Simulation summary

Compound & Symmetry & Theory & Remark & Result \\
\hline
tetragonal Mg$_4$HgS$_5$ & I4/m, no. 87 & r²SCAN & the crystal is unstable & reaction energy for loss of solid sulfur -0.22 eV per S atom \\
orthorhombic KCuHfS$_3$ & Cmcm, no. 63 & r²SCAN & - & reaction energy for loss of solid sulfur 1.73 eV per S atom; first-step mass loss due to S release 4.2 % \\
orthorhombic cobalt sulfoantimonide & Pbca, no. 61 & r²SCAN & - & reaction energy for loss of solid sulfur 0.72 eV per S atom; first-step mass loss due to S release 2.3 % \\